Computed values

crystal, symmetry, system, method, result
CrMnO4, Cmmm, -, DFT (PBE), N(E) within ~0.2 eV of EF 0.280 states/eV per atom; spin polarisation in the vicinity of the Fermi level -75.16 %; maximum atom-resolved spin moment 2.453 μ_B
MoReSSe3, P3m1, -, PBE+D3(BJ), N(E) within ~0.2 eV of EF 0.589 states/eV per atom
Lu2CoZrO6, Fm-3m, on the lattice of La2CoZrO6, DFT (PBE), N(E) within ~0.2 eV of EF 0.542 states/eV per atom; spin polarisation in the vicinity of the Fermi level -77.86 %; maximum atom-resolved spin moment 2.498 μ_B
SnMoS4, P2/m, -, r²SCAN+rVV10, N(E) within ~0.2 eV of EF 0.382 states/eV per atom